When D022 VNi$_{3}$ [I4/mmm] is calculated with DFT-PBEsol (remark: not checked against measurements), the ballistic conductance per area (across the (001) plane) is 0.648 ×10¹⁵ S/m², the ballistic conductance per area (across the (100) plane) is 0.616 ×10¹⁵ S/m², the ballistic conductance per area (across the (110) plane) is 0.654 ×10¹⁵ S/m², the ballistic conductance per area (across the (101) plane) is 0.618 ×10¹⁵ S/m², the ballistic conductance per area (across the (111) plane) is 0.654 ×10¹⁵ S/m² and the ballistic conductance per area (mean over all planes) is 0.642 ×10¹⁵ S/m².

We ran HSE06 on r2SCAN geometries on a Ga atom (bonded to 5 O; 3.76 Å from the defect) at interstitial H (charge -1; as H on metal; nearest metals In at 1.9 Å, In at 1.9 Å, Zn at 3.5 Å, Zn at 3.5 Å and In at 3.6 Å) in a-In–Ga–Zn–O with cation ratio In:Ga:Zn = 4:2:3 (remark: such values missed their lab check; a learned potential made the glass; usually not the lowest form at this charge; includes a lasting rearrangement of the glass) and found that its quadrupole coupling C_Q of ⁷¹Ga is 14.5 MHz.

We ran ωB97M-V//ωB97X-D3(BJ) on TeH → Te + H (gas phase) (remark: not checked against measurements) and found that its bond dissociation energy at 0 K is 2.74 eV.

When the reaction Mg* + 2 Cl* + 2 THF(g) → Mg vacancy + MgCl2(THF)2(g) at a top Mg atom (originally bonded to 5 Cl) on (10$\bar{1}$4) MgCl$_{2}$ surface (1.56 nm² cell) is calculated with HSE06-D3(BJ)//r2SCAN+rVV10 (remark: not checked against measurements), the overall reaction energy per atom removed is 1.07 eV.

We ran vdW-DF2 on GaCl$_{3}$ adsorbed on Ru(0001)-(2×2)-O with 0.25 ML O in hcp hollows (coverage 0.99 per nm², intact) (remark: not checked against measurements; counts from the monomer, though the vapour can be largely dimers; at best metastable, as a reacted form is lower in r2SCAN+rVV10) and found that its adsorption energy (negative if bound) is -1.49 eV.

We ran RPBE//rev-vdW-DF2 on C$_{2}$H$_{2}$* → 2 CH* on Zn-precovered Rh(111) (15.9 Zn/nm²) (1.01 nm² cell) (remark: the saddle has no imaginary mode on a rigid slab) and found that its activation barrier from the adsorbed reactant is 2.41 eV, its reverse activation barrier from the separately adsorbed products is 0.35 eV and its energy of the transition state relative to the gas-phase reactant is 2.45 eV.

We ran TASK on Fe on In's site near the interface of amorphous Al2O3 on bixbyite In2O3(001) (3.7 Å into the bixbyite In2O3 from interface 1) (remark: one site in one model; the same calculation in HSE06 missed its lab check) and found that its transition level above valence band of bixbyite In2O3 (+1/0) is 0.08 eV.

We ran CCSD(T)//ωB97X-D3(BJ) on the gas-phase dissociation SiMe3Et → SiMe2Et + CH3 (remark: not checked against measurements) and found that its bond dissociation energy at 0 K is 3.93 eV.

We ran r2SCAN+rVV10 on the reaction HfCl4 → HfCl3* + Cl* at a full inhibitor layer of hexafluoroacetylacetone (enol) (bound by Hhfac → C5HO2F6* + ½ H2; 2.0 per nm²) on bare W(110) (1.48 nm² cell) (remark: an unconfirmed saddle) and found that its Bader charge of the reacting W atom at the transition state is 0.36 e, its Bader charge of the reacting Hf atom at the transition state is 2.17 e and its Bader charge of the reacting Cl atom at the transition state is -0.58 e.

When Al at an interstitial site (Al$_{i}$) in alpha-GaN (in the lowest form on its migration path) is calculated with DFT-PBEsol (remark: not checked against measurements), the relaxation volume (charge +3, Fermi level at the valence band top) is 13.3 Å³ and the relaxation volume (charge +3, Fermi level at the conduction band bottom) is 30.1 Å³.

When one HF molecule in B- and P-doped silica glass with B:P:Si = 3:2:14 (simulated as Si$_{28}$B$_{6}$P$_{4}$O$_{75}$) (at one cell's bottleneck, centred 2.22 Å from the nearest atom of the undisturbed glass, closest contact H to O 2.35 Å, at the transition state) is calculated with r2SCAN+rVV10 (remark: the glass is a bond-switching model; for the intact gas, which may also react with the glass), the Bader charge of the molecule is -0.02 e, the bond length in the molecule is 0.935 Å, the largest displacement of an atom of the glass is 0.65 Å and the strain energy of the glass is 0.13 eV.

We ran CCSD(T)//ωB97X-D3(BJ) on the gas-phase DEA reaction RuHCl$_{2}$ + e⁻ → RuHCl⁻ + Cl (remark: not checked against measurements) and found that its thermochemical threshold energy at 0 K is 1.55 eV.

We ran DFT (r2SCAN) on monoclinic (P21/c) ZrO2 (clamped to the polar phase's (001) plane at +3% biaxial strain, in its own lowest orientation) (remark: not checked against measurements) and found that its energy relative to the polar Pca21 film is -111.3 meV per formula unit.

We ran ωB97X-D3(BJ) on gaseous CuF2⁺ (triplet, cation of: copper difluoride) (remark: a ground state's spin is unsure) and found that its harmonic wavenumber (mode 1 of 4 in ascending order) is 112 cm-1, its harmonic wavenumber (mode 2 of 4 in ascending order) is 170 cm-1, its harmonic wavenumber (mode 3 of 4 in ascending order) is 349 cm-1 and its harmonic wavenumber (mode 4 of 4 in ascending order) is 773 cm-1.

When the gas-phase dissociative ionization e⁻ + Rh(Me-amd)2 → Rh(Me-amd)⁺ + Me-amd + 2 e⁻ (Me-amd: N,N'-dimethylacetamidinato) is calculated with B2GP-PLYP-D3(BJ)//ωB97X-D3(BJ) (remark: not checked against measurements), the thermochemical threshold energy at 0 K is 10.44 eV.

We ran r2SCAN-D4/SMD//B3LYP-D4 on Si-F bond cleavage in Si(SiH$_{3}$)$_{3}$-F (cluster model of halogen-etched Si) by aqueous OH⁻ (4 further explicit waters, etchant at 1 mol/L, associative path) (remark: this method missed its lab check; in ωB97M-V/SMD it lies below a neighboring minimum, so is no barrier from that side) and found that its Gibbs energy of the first transition state relative to the separated reactants (Si-O forms and H transfer, 25 °C) is 15.0 kJ/mol.

We ran HSE06 on r2SCAN geometries on an interstitial Co atom in a-SiC:H with 42% H (mean over cells' lowest sites) (remark: not checked against measurements; the glass is a bond-switching model) and found that its transition level above valence band (0/-1) is 2.49 eV.

We ran transition-state theory on r2SCAN+rVV10 on bis(ethylcyclopentadienyl)ruthenium adsorbed on a full inhibitor layer of trimethoxy(phenyl)silane (bound by SiPh(OMe)3 + H* → SiC8H11O2* + CH4O; 2.1 per nm²), less one molecule per cell, on amorphous SiO$_{2}$ with 4.1 OH/nm² (1.45 nm² cell, gas at 10 Pa) (remark: not checked against measurements; one patch of a glass that a learned potential made; the reference layer relaxed to a lower form; the slab has a lower form; with estimated vibrations) and found that its log10 of the equilibrium fractional coverage by the intact molecule, ignoring reactions (250 °C) is -6.0.

We ran r2SCAN + transition-state theory on interstitial H in amorphous In-Ga-Zn oxide (In:Ga:Zn = 1:3:6) (154-atom sample no. 4) (remark: a learned potential made the glass; not checked against measurements) and found that its ratio of the proton's diffusivity to the deuteron's (at 100 °C) is 1.3, its ratio of the proton's diffusivity to the deuteron's (at 200 °C) is 1.4, its ratio of the proton's diffusivity to the deuteron's (at 300 °C) is 1.4 and its ratio of the proton's diffusivity to the deuteron's (at 400 °C) is 1.4.

We ran ωB97X-D3(BJ) on the formation of CrO(OH)Cl$_{3}$ from CrO$_{2}$Cl$_{2}$ and HCl via gas-phase addition and found that its Hirshfeld charge on the Cr in the product is 0.66 e.

We ran r2SCAN+rVV10 on one Xe atom in organosilicate glass (SiCOH) with 25% of its bridges as Si-CH$_{2}$-Si (Si$_{32}$C$_{16}$O$_{48}$H$_{32}$ model) (at one cell's bottleneck, in a ring of 8 Si, 1 C and 7 O atoms, centred 1.81 Å from the nearest atom of the undisturbed glass, closest contact Xe to H 2.71 Å, at the transition state) (remark: the glass is a bond-switching model) and found that its Bader charge of Xe is 0.05 e, its largest displacement of an atom of the glass is 1.48 Å and its strain energy of the glass is 0.89 eV.

When CaAl$_{2}$Ge$_{2}$ [P$\bar{3}$m1] (r2SCAN structure) is calculated with r2SCAN+SOC (remark: its Fermi surface is small, so slight doping could change this greatly), the product ρλ of resistivity and mean free path (constant mean free path, along a) is 166 ×10⁻¹⁶ Ω m², the product ρλ of resistivity and mean free path (constant mean free path, along c) is 406 ×10⁻¹⁶ Ω m² and the product ρλ of resistivity and mean free path (constant mean free path, from the conductivity's mean over directions) is 207 ×10⁻¹⁶ Ω m².

When a substitutional Be impurity at the Zn site (BeZn) in wurtzite ZnO (neutral, 1e20 defects/cm³, averaged over directions) is calculated with r2SCAN + T-matrix and Boltzmann transport (remark: this method missed its lab check), the lattice thermal conductivity at 300 K (with only the defect's mass change) is 42.4 W/(m K) and the lattice thermal conductivity at 300 K (with only the defect's force-constant change) is 41.3 W/(m K).

We ran HSE06 at r2SCAN's lattice on a complex of a substitutional Mg impurity at the Si site and a substitutional Mg impurity at the Si site (MgSi–MgSi) in 4H-SiC (4H polytype, charge -1, C1 but nearly Cs symmetry, local vibrational mode: the 3rd highest of 3, mostly of atoms other than the defect's Mg, in a phonon gap) (remark: its lab check passed, but had no case like this; the ground state's spin is unsure) and found that its harmonic wavenumber is 639 cm-1.

We ran DD-PBE0 on HSE06 geometries on a complex of antisite Si on the N sublattice and a vacant N site (SiN–VN) in beta-Si$_{3}$N$_{4}$ (charge -3, spin 1/2, on the N site with 3 Si at a mean 1.74 Å and the N site with 3 Si at a mean 1.74 Å, about C1 symmetry, nucleus: Si with 3 Si at 2.18 to 2.20 Å, part of the defect, 3.39 Å from the atom with the most spin) and found that its net spin on the atom (in its Voronoi cell) is 0.042 electrons.

We ran DFT (r2SCAN) on interstitial O at the coincidence interface of Al3Sc(111) with Ti-terminated TiN(111) (most stable site, one solute atom per 0.87 nm², matched at 1:4 surface cells, rotated by 0°, TiN strained by -3.4% and -3.4%) (remark: an idealized interface, with no sites tried inside the TiN) and found that its shortest O-Sc distance from the solute is 1.90 Å, its shortest O-Ti distance from the solute is 1.90 Å, its Bader charge of the O solute is -1.35 e, its Hirshfeld magnetic moment of the O solute is 0.00 μB and its Voronoi volume of the O solute is 10.4 Å³.

We ran r2SCAN-D4/SMD//B3LYP-D4 on the aqueous cleavage of the Si-O bond of Si(OH)3-OH by HF with HCl (3 further explicit waters, etchant at 1 mol/L, its parts already together, associative path) (remark: this method missed its lab check; the change with temperature is unreliable) and found that its log10 of the Eyring rate per bond in s⁻¹ (80 °C, 1 mol/L of preassociated etchant) is 3.5.

When the Cu/F/Cu sandwich with fcc (111) leads and an F coverage of 7.5 atoms/nm² (listed from the bottom up, close-packed rows parallel, the two leads twinned) is calculated with LAK + Landauer transport (remark: the same calculation in r2SCAN missed its lab check on sharp joins of pure metals; an idealized interface), the specific resistance is 1.14 fΩ m², the mean electron reflection probability is 56.1 % and the Landauer conductance per area is 0.4906 ×10¹⁵ S/m².

We ran LAK ΔSCF on r2SCAN geometries on an N atom (bonded to 5 Ti at 2.04 to 2.18 Å and 1 Hf at 2.68 Å; in the electrode's outer plane) in a stack of TiN(001)/HfO$_{2}$(010)/TiN(001) heterostructure with HfO$_{2}$ in the monoclinic phase (remark: atoms' shifts narrowly missed their lab check; one small model of the interface; the stack has a lower, rebuilt form) and found that its core-level N 1s binding energy (from the Fermi level, calibrated to one measured line) is 396.84 eV and its core-level N 1s binding-energy shift (relative to the mean line inside the electrode) is -0.13 eV.

We ran ωB97M-V/SMD//B3LYP-D4 with no outer waters on [Ru(C$_{6}$H$_{5}$O$_{3}$)(H$_{2}$O)$_{4}$]²⁺(aq) (octahedral, doublet, ligand bound by 1 carbonyl O and 1 phenolic O; ligand, in any protonation state: maltolate) and found that its intrinsic atomic orbital charge on Ru is 1.36 e, its intrinsic atomic orbital charge on the maltolate ligand is -0.23 e, its mean intrinsic atomic orbital charge per water ligand is 0.22 e, its intrinsic atomic orbital charge on the most positive H is 0.452 e and its spin population on Ru is 0.84.

We ran rev-vdW-DF2 with HSE06 band edges on Zn at an interstitial site (Zn$_{i}$) in cubic CaF$_{2}$ (with the pure elements as reservoirs) (remark: a lower state may be missing; not checked against measurements) and found that its formation energy with Fermi level in mid gap is 2.52 eV and its most stable charge with Fermi level in mid gap is 2 e.

We ran LAK on r2SCAN geometries on Ga-doped SiGe (F-43m, 7.3×10²⁰ cm⁻³, 3.12% of Si sites substituted) (ordered alloy, periodic array of neutral dopants, at the undoped r2SCAN lattice, no spin-orbit coupling) (remark: not checked against measurements) and found that its energy of the conduction valley at L relative to the band edge (undoped host) is 0.451 eV and its change on doping in the energy of the conduction valley at L relative to the band edge is 0.008 eV.